First-principles data

ZnTe [F-43m, no. 216] / PBEsol-1/2 / difference between the minimum direct gap and the fundamental gap in PBEsol-1/2: 0.00 eV